First-principles data

triclinic Co7CO24P6 (space group P-1) by r²SCAN+U -> V_avg (vs. Li, lower cutoff 1.5 V) 2.77 V, specific capacity Q for Li at potentials ≥ 1.5 V 485 mAh/g, ΔV/V_0 after Li uptake to a lower cutoff of 1.5 V 30 %, maximum relative contribution of cobalt reduction to the capacity 78 %
MgCrF5 (space group C2/c) by r²SCAN+U -> V_avg (vs. Li, lower cutoff 1.5 V) 2.30 V, specific capacity Q for Li at potentials ≥ 1.5 V 469 mAh/g, ΔV/V_0 after Li uptake to a lower cutoff of 1.5 V 11 %
orthorhombic Sn2PO4Cl (space group Cmcm) by r²SCAN+rVV10 -> V_avg (vs. Li, lower cutoff 1.5 V) 2.52 V, specific capacity Q for Li at potentials ≥ 1.5 V 291 mAh/g, ΔV/V_0 after Li uptake to a lower cutoff of 1.5 V 28 %, maximum relative contribution of tin reduction to the capacity 100 %